compound & space group & system & theory & remark & result \\
\hline
Ba2GeSbSe5 & No. 36 & 121Sb Mössbauer spectrum & r²SCAN+rVV10 & - & isomeric shift of Sb referred to InSb -7.23 mm/s; quadrupole coupling eQV_zz at the Sb site 7.02 mm/s; Vzz at the Sb nucleus -16.0 ×10²¹ V/m²; electric field gradient asymmetry η at the antimony nucleus 0.31 \\
Ag12Au6Al & No. 148 & - & r2SCAN & - & ħω_p 5.58 eV; root-mean-square Fermi velocity 8.65 ×10⁵ m/s; ρ0λ product 14.5 ×10⁻¹⁶ Ω m²; smallest principal plasma frequency 4.81 eV; maximum Drude plasma frequency 5.92 eV; best-axis ρλ 13.0 ×10⁻¹⁶ Ω m² \\
Sc2Zn3In & Fmmm & - & r2SCAN & metallic, and in good metals electrons carry most of the heat & B/G ratio 1.48; P-wave velocity VP 5.09 km/s; shear wave velocity 3.03 km/s; vm 3.36 km/s; Debye temperature 378 K; κph,min 0.89 W m⁻¹ K⁻¹ \\
Pt2GaCrO8 & Cmmm & - & r2SCAN & - & interband part of Im ε(ω) at a photon energy of 0.5 eV 16; interband part of Im ε(ω) at a photon energy of 0.75 eV 14; interband part of Im ε(ω) at a photon energy of 1 eV 4.3; interband part of Im ε(ω) at a photon energy of 1.25 eV 2.7; interband part of Im ε(ω) at a photon energy of 1.5 eV 2.7; interband part of Im ε(ω) at a photon energy of 2 eV 2.5 \\